Relaxed structures from a DFT study of an ordered monolayer of the amine C12H27N (R-NH2 → RNH2*, R = dodecyl) on bare Al(111)

They can include metastable forms, forms that only their symmetry keeps from distorting, and reference structures, such as a clean host or a free molecule. Many lattices were held, and may come from another functional. Learned potentials proposed many of the starting structures, and made any amorphous part.

A slab (12 Al, 12 C, 27 H and 1 N atoms), relaxed in rev-vdW-DF2 with the first 6 atoms held:
52
Lattice="-4.2304 -2.4424 0 0 -4.8848 0 0 0 42" pbc="T T F"
Al -2.82 -3.257 1
Al 0 -3.257 1
Al -1.41 -0.814 1
Al -1.41 -4.071 3.303
Al -2.82 -1.628 3.303
Al 0 -1.628 3.303
Al -2.823 -4.863 5.783
Al -4.209 -2.459 5.799
Al -1.438 -2.457 5.8
Al -1.408 -5.688 8.126
Al -0.015 -3.243 8.116
Al -2.817 -3.284 8.379
N -2.882 -2.995 10.505
H -3.745 -2.426 10.566
H -2.083 -2.356 10.655
H -3.667 -4.818 11.138
H -1.93 -4.611 11.429
C -2.908 -4.095 11.491
C -3.221 -3.649 12.918
H -4.211 -3.152 12.925
H -2.05 -1.822 12.921
H -3.331 -4.553 13.549
H -1.205 -3.226 13.586
C -2.19 -2.719 13.554
H -3.587 -6.671 14.911
H -1.443 -5.337 15.018
C -2.598 -2.282 14.962
H -2.749 -3.179 15.594
C -1.608 -1.346 15.65
H -0.622 -1.845 15.728
C -2.069 -5.792 17.039
H -3.055 -5.295 16.956
H -0.921 -3.959 17.118
C -1.093 -4.856 17.746
H -2.239 -1.802 17.669
H -0.107 -0.468 17.833
H -2.549 -3.922 19.049
C -1.564 -4.422 19.134
H -0.42 -2.589 19.224
H -1.737 -5.319 19.759
C -0.585 -3.491 19.845
H -3.829 -6.432 19.916
C -1.036 -3.069 21.244
H -2.02 -2.563 21.18
H -4.116 -3.685 21.329
H -1.199 -3.969 21.866
C -0.04 -2.148 21.945
H -3.287 -5.094 21.989
H -1.443 -1.222 23.338
C -0.473 -1.748 23.354
H -3.968 -3.523 23.83
H -0.59 -2.635 23.999

A slab (12 Al, 12 C, 27 H and 1 N atoms), relaxed in rev-vdW-DF2 with the first 6 atoms held:
52
Lattice="-4.2304 -2.4424 0 0 -4.8848 0 0 0 42" pbc="T T F"
Al -2.82 -3.257 1
Al 0 -3.257 1
Al -1.41 -0.814 1
Al -1.41 -4.071 3.303
Al -2.82 -1.628 3.303
Al 0 -1.628 3.303
Al -2.801 -4.898 5.785
Al -0.028 -4.896 5.788
Al -1.417 -2.416 5.788
Al -0.021 -3.258 8.114
Al -2.83 -3.243 8.122
Al -1.388 -0.823 8.374
N -1.642 -5.612 10.506
H -2.56 -6.085 10.588
H -1.801 -4.602 10.647
H -0.419 -2.298 11.122
H -3.981 -3.122 11.392
C -0.676 -1.281 11.476
H -2.189 -4.283 12.918
H -2.111 -1.939 12.942
C -1.189 -1.325 12.913
C -1.474 -4.849 13.546
H -0.447 -1.864 13.534
H -0.542 -4.249 13.564
H -2.966 -5.587 14.922
C -2.041 -4.979 14.961
H -3.046 -3.063 15.013
H -1.332 -5.555 15.587
C -2.35 -3.65 15.644
H -1.424 -3.046 15.713
H -3.876 -4.427 16.964
C -2.953 -3.819 17.038
H -3.969 -6.795 17.102
H -2.259 -4.406 17.67
C -3.275 -2.5 17.733
H -2.352 -1.892 17.811
H -0.576 -0.842 19.047
C -3.882 -2.68 19.125
H -0.668 -3.215 19.207
C -4.196 -6.247 19.828
H -3.189 -3.273 19.752
H -3.271 -5.64 19.891
H -1.479 -4.579 21.173
C -0.551 -3.977 21.23
H -1.561 -2.07 21.308
H -4.08 -7.006 21.853
C -0.851 -2.651 21.925
H -4.155 -4.491 21.964
H -2.346 -3.406 23.325
C -1.41 -2.821 23.336
H -1.629 -1.849 23.806
H -0.696 -3.355 23.984

A slab (12 Al, 12 C, 27 H and 1 N atoms), relaxed in rev-vdW-DF2 with the first 6 atoms held:
52
Lattice="-4.2304 -2.4424 0 0 -4.8848 0 0 0 42" pbc="T T F"
Al -2.82 -3.257 1
Al 0 -3.257 1
Al -1.41 -0.814 1
Al -1.41 -4.071 3.303
Al -2.82 -1.628 3.303
Al 0 -1.628 3.303
Al -2.797 -4.894 5.787
Al -0.02 -4.891 5.784
Al -1.414 -2.409 5.791
Al -2.836 -3.273 8.115
Al -0.018 -3.264 8.102
Al -1.376 -0.803 8.386
H -2.218 -1.901 10.438
N -1.742 -5.867 10.508
H -2.488 -5.168 10.654
H -4.042 -3.803 11.229
H -0.083 -3.824 11.505
C -0.774 -0.98 11.626
C -0.567 -4.489 12.242
H -1.113 -1.677 12.413
H -1.553 -4.035 12.465
H -3.02 -2.655 13.318
C -3.984 -7.04 13.534
H -3.101 -5.063 13.592
C -3.711 -5.718 14.242
H -0.287 -0.387 14.232
H -0.437 -2.74 14.4
H -2.076 -1.587 15.446
C -3.014 -5.901 15.591
H -2.042 -3.969 15.67
H -3.649 -6.531 16.244
C -2.699 -4.591 16.307
H -3.634 -4.009 16.433
H -1.119 -5.391 17.551
C -2.045 -4.795 17.673
H -1.039 -2.881 17.767
H -2.712 -5.407 18.311
C -1.713 -3.492 18.398
H -2.638 -2.895 18.514
H -0.149 -4.305 19.652
C -1.076 -3.711 19.769
H -0.074 -1.795 19.896
H -1.75 -4.33 20.391
C -0.754 -2.416 20.512
H -1.681 -1.822 20.627
H -3.425 -5.675 21.765
C -0.125 -2.648 21.887
H -3.37 -3.153 22.064
H -0.8 -3.281 22.492
C -4.054 -3.798 22.64
H -0.745 -0.779 22.822
H -3.586 -3.997 23.617

A slab (28 Al, 24 C, 54 H and 2 N atoms), relaxed in rev-vdW-DF2 with the first 14 atoms held:
108
Lattice="-9.8709 -2.4424 0 0 -4.8848 0 0 0 42" pbc="T T F"
Al -7.051 -5.699 1
Al -4.23 -5.699 1
Al -8.461 -3.257 1
Al -5.641 -3.257 1
Al -2.82 -3.257 1
Al 0 -3.257 1
Al -1.41 -0.814 1
Al -8.461 -6.513 3.303
Al -7.051 -4.071 3.303
Al -4.23 -4.071 3.303
Al -1.41 -4.071 3.303
Al -5.641 -1.628 3.303
Al -2.82 -1.628 3.303
Al 0 -1.628 3.303
Al -8.443 -4.891 5.611
Al -1.451 -2.45 5.622
Al -0.012 -0.017 5.62
Al -5.665 -4.894 5.666
Al -2.84 -4.857 5.661
Al -4.227 -2.455 5.661
Al -7.046 -2.416 5.656
Al -0.033 -3.302 7.904
Al -4.255 -5.726 8.005
Al -8.476 -3.282 7.954
Al -5.656 -3.294 8.027
Al -1.425 -0.855 7.959
Al -7.144 -5.706 8.239
Al -2.858 -3.275 8.265
H -1.838 -4.27 10.322
N -7.001 -5.853 10.374
N -2.409 -3.407 10.37
H -6.41 -1.819 10.391
H -1.747 -2.629 10.524
H -6.388 -5.064 10.632
H -8.919 -6.573 10.825
H -9.123 -4.11 10.945
H -4.274 -4.05 11.064
H -4.25 -1.549 11.086
C -8.127 -5.991 11.332
C -3.405 -3.491 11.461
C -8.669 -4.648 11.802
C -3.844 -2.119 11.945
H -7.795 -6.573 12.212
H -7.827 -4.019 12.157
H -2.994 -4.069 12.311
H -2.961 -1.555 12.301
H -0.656 -3 12.587
H -5.755 -2.798 12.691
H -0.849 -0.495 12.706
H -5.791 -5.176 12.887
C -9.679 -4.823 12.938
C -4.871 -2.244 13.069
C -0.341 -1.068 13.508
C -5.328 -5.805 13.67
H -9.21 -5.401 13.757
H -9.36 -2.881 13.833
H -4.451 -2.877 13.876
H -4.447 -5.239 14.027
H -2.154 -1.888 14.366
H -7.169 -6.607 14.477
H -2.305 -4.249 14.515
H -7.326 -4.094 14.613
C -1.293 -1.271 14.687
C -6.313 -5.994 14.822
C -1.808 -4.855 15.299
C -6.836 -4.687 15.41
H -0.781 -1.862 15.47
H -0.95 -4.246 15.645
H -5.829 -1.702 15.623
H -5.985 -4.075 15.762
H -3.629 -5.693 16.115
H -8.669 -5.52 16.203
H -3.805 -3.181 16.29
H -8.845 -3.009 16.39
C -2.776 -5.077 16.46
C -7.818 -4.906 16.559
C -3.307 -3.784 17.075
C -8.35 -3.614 17.174
H -2.275 -0.79 17.244
H -7.329 -5.509 17.349
H -2.457 -3.168 17.43
H -7.501 -3.004 17.535
H -5.124 -4.642 17.876
H -0.307 -2.027 17.951
H -5.328 -2.136 18.087
H -0.482 -4.404 18.22
C -4.277 -4.024 18.231
C -9.326 -3.864 18.322
C -4.82 -2.744 18.862
H -3.774 -4.626 19.009
C -9.858 -2.595 18.981
H -8.832 -4.489 19.09
H -3.977 -2.124 19.224
H -9.01 -6.883 19.366
H -6.621 -3.635 19.654
H -1.816 -1.026 19.729
H -6.839 -5.99 19.904
C -5.785 -3.01 20.018
H -1.978 -3.394 20.097
C -0.963 -0.44 20.123
C -6.335 -1.737 20.654
C -1.481 -4.067 20.814
H -5.268 -3.614 20.786
H -0.467 -1.093 20.864
H -5.528 -6.019 21.101
H -0.656 -3.502 21.277
H -7.066 -1.961 21.448
H -2.207 -4.31 21.607

A slab (28 Al, 24 C, 54 H and 2 N atoms), relaxed in rev-vdW-DF2 with the first 14 atoms held:
108
Lattice="-9.8709 -2.4424 0 0 -4.8848 0 0 0 42" pbc="T T F"
Al -7.051 -5.699 1
Al -4.23 -5.699 1
Al -8.461 -3.257 1
Al -5.641 -3.257 1
Al -2.82 -3.257 1
Al 0 -3.257 1
Al -1.41 -0.814 1
Al -8.461 -6.513 3.303
Al -7.051 -4.071 3.303
Al -4.23 -4.071 3.303
Al -1.41 -4.071 3.303
Al -5.641 -1.628 3.303
Al -2.82 -1.628 3.303
Al 0 -1.628 3.303
Al -5.664 -4.903 5.631
Al -2.821 -4.869 5.62
Al -4.225 -2.46 5.623
Al -8.487 -4.869 5.662
Al -9.856 -2.464 5.659
Al -7.085 -2.462 5.651
Al -1.435 -2.462 5.653
Al -4.244 -5.705 7.926
Al -7.067 -5.718 7.986
Al -5.669 -3.286 7.969
Al -0.009 -3.28 8.02
Al -1.402 -0.813 7.971
Al -2.858 -3.3 8.182
Al -8.462 -3.326 8.325
N -2.898 -2.926 10.285
H -2.169 -2.192 10.306
H -3.801 -2.441 10.416
H -7.52 -2.302 10.394
N -8.267 -3.014 10.481
H -9.123 -2.501 10.74
H -1.963 -4.681 10.95
H -4.433 -5.13 10.961
H -7.251 -4.765 11.039
C -2.673 -3.927 11.35
H -9.651 -5.269 11.362
C -7.905 -4.012 11.52
C -3.959 -4.596 11.809
C -9.13 -4.675 12.14
H -4.684 -3.819 12.123
H -2.192 -3.444 12.218
H -7.312 -3.526 12.32
H -9.847 -3.893 12.461
H -2.973 -1.442 12.654
H -5.475 -1.855 12.789
H -8.055 -6.332 13.044
C -3.68 -5.538 12.977
H -0.609 -4.419 13.32
C -8.767 -5.542 13.351
C -4.926 -1.299 13.576
H -3.155 -4.981 13.776
H -5.617 -5.393 13.924
C -0.107 -3.738 14.032
H -8.224 -4.92 14.089
H -0.85 -2.95 14.27
H -3.923 -3.041 14.381
H -6.41 -3.394 14.692
C -4.585 -2.229 14.74
H -8.905 -2.86 15.08
H -1.47 -0.972 15.236
C -9.648 -6.956 15.307
C -5.804 -2.833 15.431
H -3.991 -1.667 15.486
H -6.458 -2.019 15.8
H -9.158 -6.279 16.035
C -1.009 -0.265 15.953
H -1.773 -4.367 16.139
H -4.793 -4.576 16.226
H -7.273 -4.896 16.593
C -5.436 -3.752 16.595
H -9.802 -4.207 17.083
H -2.349 -2.405 17.17
C -6.649 -4.334 17.317
H -4.817 -3.19 17.32
C -0.71 -0.998 17.261
H -7.287 -3.507 17.684
C -1.94 -1.662 17.881
H -2.736 -0.904 18.022
H -0.274 -0.285 17.989
H -5.657 -6.085 18.12
H -8.128 -6.372 18.524
C -6.281 -5.246 18.487
H -3.235 -3.819 19.148
H -0.845 -3.094 19.081
C -7.496 -5.799 19.231
H -5.644 -4.684 19.196
C -1.651 -2.347 19.218
H -8.123 -4.958 19.584
C -2.873 -3.028 19.834
H -3.7 -2.295 19.918
H -1.253 -1.6 19.932
H -6.502 -2.642 20.072
C -7.134 -1.803 20.422
H -8.997 -2.938 20.474
H -6.508 -6.11 21.127
H -1.759 -4.357 21.123
H -4.154 -5.163 21.159
C -2.596 -3.639 21.208
C -8.36 -2.347 21.154
H -8.978 -6.409 21.553
C -3.814 -4.34 21.81
H -4.657 -3.638 21.93
H -2.246 -2.843 21.893
H -8.078 -2.995 21.998
H -3.59 -4.768 22.799

A slab (28 Al, 24 C, 54 H and 2 N atoms), relaxed in rev-vdW-DF2 with the first 14 atoms held:
108
Lattice="-9.8709 -2.4424 0 0 -4.8848 0 0 0 42" pbc="T T F"
Al -7.051 -5.699 1
Al -4.23 -5.699 1
Al -8.461 -3.257 1
Al -5.641 -3.257 1
Al -2.82 -3.257 1
Al 0 -3.257 1
Al -1.41 -0.814 1
Al -8.461 -6.513 3.303
Al -7.051 -4.071 3.303
Al -4.23 -4.071 3.303
Al -1.41 -4.071 3.303
Al -5.641 -1.628 3.303
Al -2.82 -1.628 3.303
Al 0 -1.628 3.303
Al -8.436 -4.891 5.601
Al -1.463 -2.448 5.601
Al -0.01 -0.024 5.605
Al -5.669 -4.889 5.679
Al -2.853 -4.853 5.665
Al -4.24 -2.452 5.675
Al -7.047 -2.418 5.669
Al -0.029 -3.311 7.838
Al -1.425 -0.862 7.945
Al -4.268 -5.717 8.032
Al -8.477 -3.278 7.965
Al -5.672 -3.27 8.075
Al -7.127 -5.727 8.288
Al -2.86 -3.271 8.259
H -1.818 -4.291 10.289
N -7.195 -5.617 10.448
H -9.098 -4.749 10.411
N -2.393 -3.431 10.351
H -1.739 -2.652 10.53
H -6.548 -4.825 10.597
H -6.739 -6.469 10.808
H -4.284 -4.047 11.004
C -8.497 -5.358 11.115
H -9.017 -6.328 11.219
H -4.201 -1.558 11.172
C -3.398 -3.539 11.432
C -3.788 -2.181 11.989
H -0.423 -1.175 12.163
H -3.01 -4.173 12.251
H -7.776 -3.711 12.293
C -8.4 -4.616 12.445
H -2.879 -1.663 12.352
H -5.73 -2.759 12.747
C -9.772 -4.18 12.966
C -4.783 -2.329 13.136
H -7.883 -5.23 13.205
H -5.513 -5.172 13.194
H -0.526 -2.631 13.174
C -5.087 -5.922 13.887
H -1.702 -4.727 13.924
H -4.396 -3.073 13.858
H -9.053 -2.423 13.992
C -9.687 -3.304 14.218
H -4.14 -5.487 14.262
H -6.976 -6.603 14.689
C -1.171 -0.379 14.736
H -9.164 -3.856 15.022
H -1.805 -1.252 14.989
C -6.035 -6.15 15.061
H -6.803 -4.129 15.197
H -0.428 -3.47 15.686
H -2.935 -3.303 15.675
H -5.596 -2.024 15.736
C -6.367 -4.896 15.863
C -1.057 -4.342 15.952
H -5.432 -4.454 16.261
C -2.403 -3.847 16.482
H -8.254 -5.635 16.61
H -3.041 -4.717 16.733
H -0.514 -4.868 16.763
C -7.323 -5.193 17.015
H -8.208 -3.232 17.255
H -4.11 -1.835 17.385
H -1.613 -2.088 17.475
H -6.881 -5.976 17.657
C -2.282 -2.941 17.708
C -7.683 -3.983 17.875
H -6.759 -3.485 18.228
C -3.627 -2.409 18.2
H -4.303 -3.262 18.409
H -1.785 -3.498 18.527
H -9.405 -4.971 18.717
H -5.318 -5.268 19.059
C -8.551 -4.364 19.072
H -2.836 -5.572 19.248
H -9.706 -2.542 19.208
C -3.531 -1.527 19.445
H -7.971 -5.028 19.742
C -4.886 -5.857 19.888
C -9.083 -3.176 19.869
H -5.585 -1.814 20.057
H -8.242 -2.535 20.196
H -3.08 -2.103 20.275
H -0.807 -1.876 20.761
H -4.133 -4.132 20.99
C -4.808 -4.99 21.143
H -1.386 -4.333 21.14
C -0.035 -1.157 21.086
H -5.798 -4.593 21.423
C -0.696 -4.872 21.811
H -9.256 -4.153 21.787
H -4.422 -5.564 22.001
H -9.817 -6.588 22.163
H -1.275 -0.324 22.684

A slab (16 Al, 12 C, 27 H and 1 N atoms), relaxed in rev-vdW-DF2 with the first 8 atoms held:
56
Lattice="-5.6405 0 0 0 -4.8848 0 0 0 42" pbc="T T F"
Al -2.82 -3.257 1
Al 0 -3.257 1
Al -4.23 -0.814 1
Al -1.41 -0.814 1
Al -4.23 -4.071 3.303
Al -1.41 -4.071 3.303
Al -2.82 -1.628 3.303
Al 0 -1.628 3.303
Al -0.008 -4.881 5.675
Al -2.818 -4.844 5.695
Al -4.225 -2.438 5.669
Al -1.441 -2.434 5.688
Al -0.01 -3.264 7.975
Al -4.213 -0.816 7.981
Al -1.409 -0.809 8.015
Al -2.866 -3.263 8.247
N -2.597 -3.218 10.362
H -1.816 -2.539 10.385
H -2.193 -4.136 10.61
H -4.315 -2.09 10.802
H -4.966 -4.493 10.916
C -3.663 -2.82 11.318
C -4.48 -4.014 11.79
H -3.804 -4.772 12.233
H -3.211 -2.31 12.191
H -0.561 -2.842 12.38
H -1.235 -0.385 12.516
C -5.527 -3.602 12.824
C -0.713 -4.77 13.359
H -5.027 -3.095 13.674
H -0.034 -0.648 13.785
H -2.408 -3.581 13.989
H -3.09 -1.124 14.175
C -1.728 -4.342 14.419
C -2.556 -0.605 14.996
H -1.193 -3.832 15.245
H -1.88 -1.359 15.442
H -4.239 -4.269 15.591
H -4.972 -1.778 15.822
C -3.57 -0.142 16.043
C -4.415 -1.27 16.636
H -3.034 -4.504 16.86
H -3.75 -2.039 17.073
H -0.407 -4.881 17.255
H -1.196 -2.388 17.482
C -5.401 -0.779 17.696
C -0.638 -1.879 18.294
H -4.839 -0.281 18.511
H 0.001 -2.655 18.756
H -2.262 -0.574 18.866
H -3.098 -2.957 19.148
C -1.63 -1.352 19.332
C -2.517 -2.442 19.932
H -1.071 -0.843 20.14
H -1.913 -3.206 20.448
H -3.232 -2.029 20.661

A slab (16 Al, 12 C, 27 H and 1 N atoms), relaxed in rev-vdW-DF2 with the first 8 atoms held:
56
Lattice="2.8203 4.8848 0 -2.8203 4.8848 0 0 0 42" pbc="T T F"
Al 0 1.628 1
Al -1.41 4.071 1
Al 1.41 4.071 1
Al 0 6.513 1
Al 0 3.257 3.303
Al -1.41 5.699 3.303
Al 1.41 5.699 3.303
Al 0 8.141 3.303
Al -1.404 2.439 5.695
Al 1.409 2.457 5.697
Al 0.003 4.881 5.685
Al 2.813 4.88 5.696
Al 0.017 6.507 8.034
Al 0.013 1.619 8.067
Al -1.395 4.054 8.06
Al 1.407 4.099 8.351
H 1.482 2.781 10.465
N 1.555 3.813 10.461
H -0.284 8.919 10.691
H -0.363 4.503 10.959
H 1.172 6.464 11.071
C 0.625 4.41 11.453
C 1.099 5.775 11.936
H 0.507 3.728 12.316
H 2.123 5.684 12.352
H -0.853 6.461 12.576
H 0.701 8.431 12.785
C 0.164 6.341 13.006
C 0.631 7.674 13.591
H 0.057 5.605 13.827
H -1.16 2.671 13.984
H 1.508 3.404 14.323
H 0.226 0.518 14.482
C -0.277 8.192 14.706
C -2.654 4.649 15.291
H -0.327 7.438 15.516
H -1.624 4.553 15.689
H 1.03 5.241 15.999
H -0.303 2.379 16.17
C 2.062 5.159 16.396
C -0.334 1.623 16.978
H 2.013 4.407 17.207
H 0.704 1.546 17.359
H 0.532 7.066 17.72
H -0.809 4.222 17.876
C 1.571 6.998 18.1
C -0.837 3.464 18.684
H 1.547 6.242 18.909
H 0.2 3.396 19.069
H 0.027 8.898 19.42
H -1.33 6.082 19.587
C -1.757 3.952 19.803
C -1.339 5.308 20.372
H -1.777 3.198 20.611
H -0.323 5.261 20.798
H -2.02 5.644 21.168

A slab (16 Al, 12 C, 27 H and 1 N atoms), relaxed in rev-vdW-DF2 with the first 8 atoms held:
56
Lattice="-5.6405 0 0 0 -4.8848 0 0 0 42" pbc="T T F"
Al -2.82 -3.257 1
Al 0 -3.257 1
Al -4.23 -0.814 1
Al -1.41 -0.814 1
Al -4.23 -4.071 3.303
Al -1.41 -4.071 3.303
Al -2.82 -1.628 3.303
Al 0 -1.628 3.303
Al -2.825 -4.88 5.677
Al -5.64 -4.847 5.699
Al -4.251 -2.442 5.686
Al -1.399 -2.444 5.676
Al -2.837 -3.273 8.004
Al -4.239 -0.816 8
Al -1.404 -0.807 7.971
Al -0.032 -3.211 8.256
H -4.697 -4.02 10.418
N -5.586 -3.493 10.389
H -0.698 -4.176 10.561
H -1.832 -1.496 10.876
H -4.989 -1.587 11.019
C -5.592 -2.426 11.418
C -1.362 -1.964 11.765
H -1.988 -2.846 12.007
H -5.087 -2.786 12.336
H -3.226 -4.876 12.52
H -0.719 -0.127 12.731
C -1.359 -1.003 12.955
C -2.75 -0.523 13.369
H -3.394 -1.401 13.576
H -0.879 -1.5 13.822
H -4.62 -3.527 14.258
H -2.093 -3.61 14.385
C -2.716 -4.501 14.6
C -4.095 -4.052 15.08
H -4.714 -0.056 15.312
H -2.201 -0.149 15.424
H -0.279 -2.127 15.951
H -3.406 -2.257 16.077
C -4.039 -3.137 16.304
C -5.414 -2.665 16.777
H -0.411 -3.545 16.996
H -3.528 -3.668 17.132
H -1.58 -0.721 17.646
H -4.71 -0.887 17.792
C -5.356 -1.76 18.007
C -1.089 -1.275 18.471
H -1.739 -2.149 18.674
H -4.861 -2.302 18.837
H -2.924 -4.224 19.378
H -0.394 -4.394 19.508
C -1.036 -0.386 19.713
C -2.418 -4.804 20.17
H -3.067 -0.777 20.412
H -0.542 -0.939 20.533
H -2.358 -4.164 21.064
